DFT results

Q: What does PBEsol give for Ru3LaAs2 in P6/mmm, #191 (under biaxial strain of -1.6% in the (0001) plane) (remark: doubtful)?
A: The energy relative to the unstrained cell is 7.591 meV/atom.

Q: What does r²SCAN give for Pt2Pd3RuSi3 in Pm (-2.25% uniaxial strain along [100], other dimensions held) (remark: doubtful)?
A: The energy relative to the unstrained cell is 6.774 meV/atom.

Q: What does PBE give for rhombohedral Al4C3 (under biaxial strain of +1.5% in the (0001) plane)?
A: The energy relative to the unstrained cell is 6.534 meV/atom and the mean in-plane stress, positive in tension is 5.850 GPa.

Task: estimate the MACE-MPA-0 (machine-learned potential) result for ordered Ba0.5Sr0.5RuO3 in Imm2, #44 (under biaxial strain of -2.4% in the (001) plane).
Answer: energy relative to the unstrained cell 11.65 meV/atom and mean in-plane stress, positive in tension -6.155 GPa

Task: estimate the PBEsol result for AgLi2HF2 in P-3m1, #164 (under biaxial strain of +1.5% in the (0001) plane).
Answer: energy relative to the unstrained cell 1.043 meV/atom and mean in-plane stress, positive in tension 1.649 GPa

Q: What does PET-OMAD-S (machine-learned potential) give for TiPtSi in Pnma (+1.6% biaxial strain in the (001) plane)?
A: The energy relative to the unstrained cell is 7.056 meV/atom and the mean in-plane stress, positive in tension is 4.729 GPa.

Task: estimate the PET-OMat-S+D3(BJ) (machine-learned potential) result for ordered Sb2Se0.5Te2.5 in P1, #1 (under biaxial strain of +1% in the (100) plane).
Answer: energy relative to the unstrained cell 1.092 meV/atom and mean in-plane stress, positive in tension 0.526 GPa

Task: estimate the MACE-MPA-0 (machine-learned potential) result for ordered W0.75Mo0.25C in Amm2, #38 (+1.5% [100] uniaxial strain).
Answer: energy relative to the unstrained cell 4.206 meV/atom and uniaxial stress, positive in tension 8.677 GPa

Q: What does MACE-MPA-0 (machine-learned potential) give for Sn3CuAu2 in C2/m, #12 (+2% [010] uniaxial strain)?
A: The energy relative to the unstrained cell is 1.130 meV/atom and the uniaxial stress, positive in tension is 0.824 GPa.

Q: What does PBE give for rock-salt GaN (under biaxial strain of -1.5% in the (001) plane)?
A: The energy relative to the unstrained cell is 4.715 meV/atom and the mean in-plane stress, positive in tension is -5.261 GPa.

Task: estimate the rigid-ion Morse (force field) result for rutile SnO2 (ε_biax = +3.6% in the (001) plane, all other strains zero).
Answer: energy relative to the unstrained cell 42.36 meV/atom and mean in-plane stress, positive in tension 14.30 GPa

Q: What does PBEsol give for SnZnN2 in R3m, #160 (under biaxial strain of +1% in the (0001) plane)?
A: The energy relative to the unstrained cell is 2.463 meV/atom and the mean in-plane stress, positive in tension is 3.047 GPa.

Task: estimate the MEAM (force field) result for Ni6FeMn in P4/mmm, #123 (under biaxial strain of +1.2% in the (001) plane).
Answer: energy relative to the unstrained cell 2.152 meV/atom and mean in-plane stress, positive in tension 2.524 GPa

Task: estimate the MACE-MPA-0 (machine-learned potential) result for CuAl5 in P-3m1 (-1.5% uniaxial strain along [0001]).
Answer: energy relative to the unstrained cell 0.751 meV/atom and uniaxial stress, positive in tension -1.050 GPa

Task: estimate the PET-OMat-S+D3(BJ) (machine-learned potential) result for ordered Tl2CTe0.5Se0.25S0.25 in R3m, #160 (ε_biax = +2% in the (11-20) plane, all other strains zero).
Answer: energy relative to the unstrained cell 7.173 meV/atom and mean in-plane stress, positive in tension 2.145 GPa

Task: estimate the GFN1-xTB (tight binding) result for AlGa5As6 in Cm, #8 (+0.8% [001] uniaxial strain).
Answer: energy relative to the unstrained cell 0.343 meV/atom and uniaxial stress, positive in tension 0.597 GPa

Q: What does WC give for ordered Hf0.5Zr0.5O2 in Cmmm, #65 (+1% [100] uniaxial strain)?
A: The energy relative to the unstrained cell is 1.496 meV/atom and the uniaxial stress, positive in tension is 3.811 GPa.

Task: estimate the EAM (force field) result for NiCo2Ti in P4/mmm, #123 (under biaxial strain of +1.6% in the (100) plane).
Answer: energy relative to the unstrained cell 2.311 meV/atom and mean in-plane stress, positive in tension 1.744 GPa

Q: What does PBE give for NbPb2ScO6 in Amm2, #38 (under biaxial strain of -1% in the (100) plane)?
A: The energy relative to the unstrained cell is 1.508 meV/atom and the mean in-plane stress, positive in tension is -1.473 GPa.

Q: What does PET-OMat-S (machine-learned potential) give for GeSi6C in Pm, #6 (under biaxial strain of +1% in the (010) plane)?
A: The energy relative to the unstrained cell is 2.404 meV/atom and the mean in-plane stress, positive in tension is 2.092 GPa.

Task: estimate the LDA result for WCs4TeO6 in P3, #143 (+2.25% shear deformation between [1-100] and [11-20]).
Answer: energy relative to the unstrained cell 0.403 meV/atom and shear stress 0.223 GPa

Task: estimate the SevenNet-0 (machine-learned potential) result for ordered Na0.5Li0.5IrO2 in P2/m, #10 (under biaxial strain of +1.2% in the (010) plane).
Answer: energy relative to the unstrained cell 1.101 meV/atom and mean in-plane stress, positive in tension 1.254 GPa

Task: estimate the PET-OMat-S+D3(BJ) (machine-learned potential) result for Hg3S2Te in C2, #5 (under biaxial strain of +3.6% in the (100) plane).
Answer: energy relative to the unstrained cell 8.343 meV/atom and mean in-plane stress, positive in tension 1.306 GPa

Task: estimate the PET-OMat-S (machine-learned potential) result for Sn2Ag5Hf in Pmm2, #25 (under biaxial strain of -1% in the (100) plane).
Answer: energy relative to the unstrained cell 1.634 meV/atom and mean in-plane stress, positive in tension -1.349 GPa